First-principles data

α-cristobalite SiO2(101) with 4.9 single silanols per nm², band of the antisymmetric C-H stretch of CH3 bonded to Hf (2 modes per cell) at the reacting site after the step O-H* + HfCp2Me2 → O-Hf(C5H5)2Me* + CH4, 1.6 nm² cell by rev-vdW-DF2 (remark: not checked against measurements; the product may have lower forms) -> infrared intensity (per cell, field normal to the surface) 11 km/mol
H/Si(110) (H-capped everywhere but the reacting site), band of the bend of SiH bonded to Ge and two Si (2 modes per cell) at the reacting site after the step Si2H6(g) → Si2H5* + H* (at two bonded surface atoms (bare Ge and bare Ge)), simulation cell of 1.3 nm² by r2SCAN+rVV10 (remark: not checked against measurements; the product may have lower forms) -> infrared intensity (per cell, field normal to the surface) 1.9 km/mol